Rh3Ni3Ru2Al8 (space group #99) by DFT-LDA -> density of states within about 0.4 eV of the Fermi level 0.310 states/eV per atom
hexagonal lanthanum oxysulfide, -2% uniaxial strain along [1-100] by DFT (PBEsol) -> calculated smallest direct gap 3.075 eV
C6H12AgN2O8 (space group #2), -2.4% biaxial strain in the (001) plane by r2SCAN+D3(BJ) -> lattice constant a 4.551 Å, lattice constant b 6.273 Å, lattice constant c 9.356 Å, density 2.247 g/cm³, mean distance to the nearest neighbour 1.157 Å, shortest distance from N to its first shell of neighbours 1.286 Å
HfCo2Ni2Al3 (space group #115), on the lattice of HfCo2Ni2Ga3 by DFT (PBEsol) -> calculated band gap 0.00 eV
orthorhombic calcium zirconate (space group #62), at 8 GPa by TM -> calculated band gap 4.22 eV
V5CuC2 (space group Immm) by r2SCAN meta-GGA -> density 6.398 g/cm³, mean distance to the nearest neighbour 2.148 Å, lattice constant a 3.089 Å, lattice constant b 5.301 Å, lattice constant c 10.85 Å, mean distance from the Cu site to its 10 nearest neighbours 2.633 Å
TiIr (space group #123) by r2SCAN-L -> density of states within about 0.2 eV of the Fermi level 0.992 states/eV per atom, mean Fermi velocity 4.114 10⁵ m/s
TiSnSSe3 (space group #8) by MVS -> calculated band gap 0.00 eV
Mo3Cr2 (space group P4/mmm), +2.4% uniaxial strain along [001] by HSE06 hybrid DFT -> density of states within about 0.2 eV of the Fermi level 0.283 states/eV per atom
VSn3Se8 (space group #164), -1.5% biaxial strain in the (0001) plane by rev-vdW-DF2 -> net moment 0.09 μB/atom
VAu5Ag2 (space group #139) by GAM -> density of states within about 0.2 eV of the Fermi level 0.696 states/eV per atom, spin polarisation near the Fermi level 53.60 %, largest spin moment on one atom 2.467 μB
NiAl2B2 (space group #127) by r2SCAN meta-GGA -> density of states within about 0.2 eV of the Fermi level 0.279 states/eV per atom, shear modulus (Hill average) 116.6 GPa, Young's modulus (Hill average) 291.4 GPa, elastic constant C11 413.9 GPa, elastic constant C12 77.46 GPa, elastic constant C13 103.9 GPa
B6NP4As (space group #156), at 2.5 GPa by PET-MAD-S 1.6 (machine-learned potential) -> volume 11.0 Å³/atom
BaPbTa2Se6 (space group P4/mmm) by r2SCAN meta-GGA -> energy of formation -0.90 eV/atom
Rb2GeSb2 (space group #72) by DFT-LDA -> volume 37.4 Å³/atom
FeN3O3Br (space group P63mc), at 3 GPa by HSE06+D3 -> lattice constant a 6.924 Å, lattice constant c 5.932 Å, density 3.044 g/cm³, mean distance to the nearest neighbour 1.359 Å, shortest distance from Fe to its first shell of neighbours 1.648 Å, longest distance from Fe to its first shell of neighbours 1.648 Å
ordered ZrS0.2Se1.8 (space group #156), -3% biaxial strain in the (0001) plane by r2SCAN+rVV10 -> calculated smallest direct gap 1.067 eV
Ni4Pd3 (space group #139), on the lattice of Ni4Ag3 by BEEF-vdW -> net moment 0.52 μB/atom
Zr2N2O (space group #139), +1% biaxial strain in the (100) plane by DFT (PBEsol) -> lattice constant c 11.13 Å, density 4.257 g/cm³, mean distance to the nearest neighbour 2.039 Å, shortest distance from N to its first shell of neighbours 2.145 Å, longest distance from N to its first shell of neighbours 2.160 Å, strain normal to the (100) plane -1.381 %
Ir5Ga3 (space group #65) by MACE-MPA-0 (machine-learned potential) -> energy of formation -0.23 eV/atom
Bi4As2Se3 (space group #164), +1.5% uniaxial strain along [1-100] by rev-vdW-DF2 -> energy relative to the unstrained cell 1.402 meV/atom, uniaxial stress, positive in tension 1.082 GPa
BaCrSe3 (space group #221), on the lattice of BaMoSe3 by HSE06 hybrid DFT -> calculated band gap 0.00 eV
Be3Hg5S7Se (space group P3m1) by HSE06 hybrid DFT -> calculated band gap 0.20 eV
InSbS3Se (space group #1) by HSE06 hybrid DFT -> energy of formation -0.29 eV/atom